Computed values

With PBEsol, we obtain for ZrIn2Ga (I4/mmm, #139) (at a pressure of 0.5 GPa) (remark: without LO-TO splitting) an ω_max(Γ) of 194 cm-1.